DFT results

Q: What does r2SCAN meta-GGA give for substitutional F at the O site in a-InGaZnO with In:Ga:Zn = 4:1:1 (average over sites) (remark: a learned potential made the glass; not checked against measurements; a lower hop is often missed; one hop doesn't show how mobile it is)?
A: The lowest single-hop barrier (charge +1, F moves to another place) is 1.61 eV.

Q: What does r2SCAN meta-GGA give for V_O in a-In-Sn-O (In:Sn = 5:1) (average over sites) (remark: a learned potential made the glass; not checked against measurements)?
A: The lowest single-hop barrier (charge +2, the vacancy moves) is 0.67 eV.

Q: What does HSE06 hybrid DFT give for interstitial H in amorphous Sn-Zn oxide (Sn:Zn = 1:2) (mean over 5 sites with 1 Sn + 1 Zn around the hydroxyl's O) (remark: a learned potential made the glass; not checked against measurements)?
A: The lowest single-hop barrier (charge +1, the proton moves to another O) is 0.76 eV.

Task: estimate the HISS result for V_O in a-In-Hf-Zn-O (In:Hf:Zn = 3:1:2) (average over sites) (remark: a learned potential made the glass; not checked against measurements).
Answer: lowest single-hop barrier (charge +2, the vacancy moves) 0.55 eV

Q: What does HSE06 hybrid DFT give for interstitial H in amorphous In-Ga-Sn-Zn oxide (In:Ga:Sn:Zn = 2:1:1:2) (mean over 5 sites with 1 In + 1 Sn + 1 Zn around the hydroxyl's O) (remark: a learned potential made the glass; not checked against measurements)?
A: The lowest single-hop barrier (charge +1, the proton moves to another O) is 0.79 eV.

Task: estimate the r2SCAN meta-GGA result for (N$_{2}$)_i in amorphous In–Ga–Zn–O (In:Ga:Zn = 10:1:1) (sites beside voids, averaged) (remark: a learned potential made the glass; not checked against measurements; a lower hop is often missed; one hop doesn't show how mobile it is).
Answer: lowest single-hop barrier (charge 0, N2 moves to another place) 1.37 eV

Q: What does DD-PBE0 give for a V_O filled by one H in amorphous Sn-Zn-O, Sn:Zn = 2:1 (average over sites) (remark: a learned potential made the glass; not checked against measurements; in r2SCAN it would probably ionise first at some sites)?
A: The lowest single-hop barrier (charge +1, from H on metal to a hydroxyl) is 1.11 eV.

Task: estimate the HSE06 (relaxed in HSE06) result for a V_O filled by one H in amorphous In-Mg-O, In:Mg = 5:1 (average over sites) (remark: a learned potential made the glass; not checked against measurements).
Answer: lowest single-hop barrier (charge +1, from H on metal to a hydroxyl) 1.12 eV

Q: What does HSE06 (relaxed in HSE06) give for interstitial H in amorphous In-Sc-O with an In/Sc atomic ratio of 5/1 (average over sites) (remark: a learned potential made the glass; not checked against measurements)?
A: The lowest single-hop barrier (charge +1, the proton moves to another O) is 0.64 eV.

Q: What does DD-PBE0 give for interstitial Cl in amorphous In-Ga-Zn oxide (In:Ga:Zn = 1:2:1) (mean over sites) (remark: a learned potential made the glass; not checked against measurements; a lower hop is often missed; one hop doesn't show how mobile it is)?
A: The lowest single-hop barrier (charge -1, Cl moves to another place) is 1.32 eV.

Task: estimate the r2SCAN meta-GGA result for an O vacancy in amorphous In-Ga-Sn oxide (In:Ga:Sn = 4:1:1) (mean over sites) (remark: a learned potential made the glass; not checked against measurements).
Answer: lowest single-hop barrier (charge +2, the vacancy moves) 0.66 eV

Task: estimate the DD-PBE0 result for V_O in a-Sn-Zn-O (Sn:Zn = 1:1) (average over sites) (remark: a learned potential made the glass; not checked against measurements).
Answer: lowest single-hop barrier (charge +2, the vacancy moves) 0.55 eV

Task: estimate the r2SCAN meta-GGA result for interstitial O in amorphous In-Zn-O with an In/Zn atomic ratio of 1/3 (average over sites) (remark: a learned potential made the glass; not checked against measurements; it may sooner change its charge at most sites; a lower hop is often missed).
Answer: lowest single-hop barrier (charge 0, the O-O bond passes to another pair of O) 1.02 eV

Task: estimate the r2SCAN meta-GGA result for oxygen interstitial defect in amorphous In-Ga-Zn oxide of metal composition In:Ga:Zn = 1:4:1 (average over sites) (remark: a learned potential made the glass; not checked against measurements; it may sooner change its charge at most sites; a lower hop is often missed).
Answer: lowest single-hop barrier (charge 0, the O-O bond passes to another pair of O) 1.04 eV

Task: estimate the HSE06 hybrid DFT result for an O vacancy in amorphous InGaZnO4 (mean over 4 sites with 1 Ga + 2 Zn around the O site) (remark: a learned potential made the glass; not checked against measurements).
Answer: lowest single-hop barrier (charge +2, the vacancy moves) 0.97 eV

Task: estimate the r2SCAN meta-GGA result for interstitial H in amorphous In-Sb-O with an In/Sb atomic ratio of 5/1 (average over sites) (remark: a learned potential made the glass; not checked against measurements; in r2SCAN it would probably ionise first at some sites).
Answer: lowest single-hop barrier (charge -1, H moves among the metals) 0.55 eV

Task: estimate the HISS result for interstitial O in amorphous In-Zn-O with an In/Zn atomic ratio of 2/1 (average over sites) (remark: a learned potential made the glass; not checked against measurements; it may sooner change its charge at most sites; a lower hop is often missed).
Answer: lowest single-hop barrier (charge -2, the spare oxide ion moves on) 0.99 eV and lowest single-hop barrier (charge 0, the O-O bond passes to another pair of O) 1.82 eV

Task: estimate the r2SCAN meta-GGA result for chlorine interstitial defect in amorphous In-Ga-Zn oxide of metal composition In:Ga:Zn = 2:1:2 (average over sites) (remark: a learned potential made the glass; not checked against measurements; a lower hop is often missed; one hop doesn't show how mobile it is).
Answer: lowest single-hop barrier (charge -1, Cl moves to another place) 1.32 eV

Task: estimate the HISS result for interstitial F in amorphous In-Ga-Zn oxide (In:Ga:Zn = 1:1:2) (mean over sites) (remark: a learned potential made the glass; not checked against measurements; a lower hop is often missed; one hop doesn't show how mobile it is).
Answer: lowest single-hop barrier (charge -1, F moves to another place) 1.11 eV

Q: What does r2SCAN meta-GGA give for interstitial Cl in amorphous In-Ga-O with an In/Ga atomic ratio of 2/1 (average over sites) (remark: a learned potential made the glass; not checked against measurements; a lower hop is often missed; one hop doesn't show how mobile it is; the sites that gave a value needn't be typical)?
A: The lowest single-hop barrier (charge -1, Cl moves to another place) is 1.33 eV.

Q: What does HISS give for a single O$_{2}$ molecule in an interstitial position in amorphous 1:5 Ga-Zn oxide (sites beside voids, averaged) (remark: a learned potential made the glass; not checked against measurements; it may sooner change its charge at most sites; a lower hop is often missed; one hop doesn't show how mobile it is)?
A: The lowest single-hop barrier (charge 0, O2 moves to another place) is 1.85 eV.

Q: What does HSE06 (relaxed in HSE06) give for interstitial H in amorphous In-Ti-O with an In/Ti atomic ratio of 5/1 (average over sites) (remark: a learned potential made the glass; not checked against measurements)?
A: The lowest single-hop barrier (charge +1, the proton moves to another O) is 0.78 eV.

Q: What does HSE06 hybrid DFT give for interstitial O in amorphous Ga-Zn-O with an Ga/Zn atomic ratio of 2/1 (mean over 4 sites with 2 Ga + 1 Zn around the defect's anion) (remark: a learned potential made the glass; not checked against measurements; a lower hop is often missed)?
A: The lowest single-hop barrier (charge -2, the spare oxide ion moves on) is 1.12 eV.

Q: What does HSE06 hybrid DFT give for interstitial H in amorphous In-Nb-O with an In/Nb atomic ratio of 5/1 (average over 3 sites with 1 In and 1 Nb in the first cation shell of the hydroxyl O) (remark: a learned potential made the glass; not checked against measurements)?
A: The lowest single-hop barrier (charge +1, the proton moves to another O) is 0.82 eV.

Task: estimate the HSE06 (relaxed in HSE06) result for a single O$_{2}$ molecule in an interstitial position in amorphous 1:5 In-Ga oxide (sites beside voids, averaged) (remark: a learned potential made the glass; not checked against measurements; only 4 of 8 sites gave a value; it may sooner change its charge at most sites; a lower hop is often missed; one hop doesn't show how mobile it is; the sites that gave a value needn't be typical).
Answer: lowest single-hop barrier (charge 0, O2 moves to another place) 2.05 eV

Task: estimate the HSE06 hybrid DFT result for substitutional F at the O site in a-InGaZnO with In:Ga:Zn = 1:3:6 (average over sites) (remark: a learned potential made the glass; not checked against measurements; a lower hop is often missed; one hop doesn't show how mobile it is).
Answer: lowest single-hop barrier (charge +1, F moves to another place) 1.37 eV

Task: estimate the HSE06 hybrid DFT result for hydrogen interstitial defect in amorphous In-Ga-Zn oxide of metal composition In:Ga:Zn = 2:1:3 (mean of 3 sites, each with 2 Zn nearest neighbours) (remark: a learned potential made the glass; not checked against measurements; in r2SCAN it would probably ionise first at some sites; a larger cell would probably lower r2SCAN's barrier at most sites).
Answer: lowest single-hop barrier (charge -1, from H on metal to a hydroxyl) 1.04 eV